Simulation summary

PBEsol on HSE06 geometries gives In on Hf's site in HfO2 (space group Pca21) (charge -2, spin 1/2, about C1 symmetry, nucleus: O with 3 Hf at 2.10 to 2.17 Å and 1 In at 2.26 Å, 2.26 Å from the atom with the most spin) (remark: this charge is never the stable one; the electron may be partly the host's own) a ¹⁷O isotropic hyperfine coupling constant of -76.7 MHz, an anisotropic ¹⁷O hyperfine coupling constant b (A∥ = a + 2b) of -5.22 MHz, a ¹⁷O NQCC of -0.80 MHz and a Voronoi atomic spin population ρ of 0.054 electrons.